crystal; case; method; remark; O 1s XPS binding energy shift (initial-state approximation) referenced to the mean of all O sites in the defect-free film [eV]; initial-state O 1s core-level binding energy shift relative to the same atom in the defect-free structure [eV]
amorphous InGaZnO4 of low density (5.53 g/cm³); "O atom (bonded to 2 In and 1 Ga; 3.34 Å from the defect) at interstitial H (charge -1; as a hydroxyl; nearest metals Ga at 2.4 Å, Zn at 2.5 Å, Ga at 2.7 Å, In at 2.9 Å and Zn at 3.0 Å)"; r²SCAN; "not checked against measurements; a learned potential made the glass; metals trap two of the electrons, and in HSE06 such forms are almost never as stable as charge +1; includes a lasting rearrangement of the glass; without the cell's charged background, about 0.2 eV higher per unit of positive charge; with the core hole its sign may differ"; -0.55; 0.01
amorphous In-Ga-Zn-O (In:Ga:Zn = 2:3:1); "O atom (bonded to 1 In and 2 Ga; 2.53 Å from the defect) at interstitial H (charge -1; as a hydroxyl; nearest metals Ga at 2.5 Å, Ga at 2.6 Å, Ga at 2.6 Å, In at 2.9 Å and In at 2.9 Å)"; r²SCAN; "not checked against measurements; a learned potential made the glass; it may ionize in a larger cell; metals trap two of the electrons, and in HSE06 such forms are almost never as stable as charge +1; without the cell's charged background, about 0.2 eV higher per unit of positive charge; with the core hole its sign may differ"; -0.38; -0.07